First-principles data

Formula  Symmetry  System  measured  Theory  Result
Pd₂Ni₂TiZr  Cmmm  SL with (m, n) = (1, 1)  -  MACE-MPA-0 (machine-learned potential)  shear modulus (Hill average) 49.26 GPa; Young's modulus (Hill average) 131.5 GPa; highest zone-centre vibration of the computed cell 217.9 cm⁻¹; Poisson's ratio (Hill average) 0.334; longitudinal speed of sound in a polycrystal 4.843 km/s; transverse speed of sound in a polycrystal 2.416 km/s
W2Ag2CuAl3  P4mm  -  -  EAM (force field)  shear modulus (Hill average) 35.28 GPa; Young's modulus (Hill average) 96.68 GPa; elastic constant C11 144.8 GPa; elastic constant C12 119.4 GPa; elastic constant C13 108.3 GPa; elastic constant C33 154.5 GPa
rocksalt zinc oxide  -  -  ZnO (P63mc): Young's modulus 127 GPa (ceramic, 298 K, extrapolated to zero porosity); ZnO (hexagonal, P63mc): Poisson's ratio 0.358 (polycrystal, 293 K); ZnO (wurtzite, P63mc): shear modulus 44 GPa (ceramic)  PBEsol+D3(BJ)  shear modulus (Hill average) 76.92 GPa; Young's modulus (Hill average) 204.5 GPa; elastic constant C11 287.8 GPa; elastic constant C12 155.4 GPa; elastic constant C44 85.01 GPa; Poisson's ratio (Hill average) 0.329
Ba2Mg2BiSbH2  P4mm  1 + 1 superlattice  -  PET-OMat-S (machine-learned potential)  shear modulus (Hill average) 19.36 GPa; Young's modulus (Hill average) 47.07 GPa; highest zone-centre vibration of the computed cell 715.9 cm⁻¹; Poisson's ratio (Hill average) 0.216; longitudinal speed of sound in a polycrystal 3.225 km/s; transverse speed of sound in a polycrystal 1.941 km/s